1. P_Mo at the (114)[1-10] symmetric tilt grain boundary in C11b MoSi2, one solute atom per 0.81 nm²: DFT-r2SCAN (remark: not checked against measurements; the solute relaxes over 1 Å off that site) segregation energy at the most stable site, relative to a substitutional site in bulk MoSi2 (negative = favorable segregation) -2.82 eV